Computed values

| Formula | Space group | Method | Tuned share of exact exchange at short range [%] | Spread of the Wannier function that it's tuned on [Å²] |
|---|---|---|---|---|
| MgBAsO4 | Pnma, orthorhombic | an optimally tuned hybrid (PBE-based) | 36.3 | 0.99 |
| α-lead(II) oxide | - | an optimally tuned hybrid (PBE-based) | 17.1 | 1.72 |
| KCaBi | Pnma, orthorhombic | an optimally tuned hybrid (PBE-based) | 36.2 | 4.21 |
| 3R-copper aluminum oxide | - | an optimally tuned hybrid (PBE-based) | 26.0 | 0.91 |
| cesium lead iodide (CsPbI3) | Cmcm, orthorhombic | an optimally tuned hybrid (PBE-based) | 43.2 | 2.58 |
| scandium oxybromide (ScOBr) | Pmmn, orthorhombic | an optimally tuned hybrid (PBE-based) | 46.4 | 1.73 |
| Rb6OSe2 | P-3m1, trigonal | an optimally tuned hybrid (PBE-based) | 24.2 | 1.61 |
| Na5S2Br | P3m1, trigonal | an optimally tuned hybrid (PBE-based) | 42.5 | 2.19 |
| Li2PbSnS4 | I-42m, tetragonal | an optimally tuned hybrid (PBE-based) | 26.7 | 3.71 |
| lithium antimonate (LiSbO3) | R3c, rhombohedral | an optimally tuned hybrid (PBE-based) | 26.6 | 0.85 |
| CaGaSiN3 | Cc, monoclinic | an optimally tuned hybrid (PBE-based) | 24.2 | 1.53 |
| Mg3Si2Te6 | P-31c, trigonal | an optimally tuned hybrid (PBE-based) | 37.4 | 3.23 |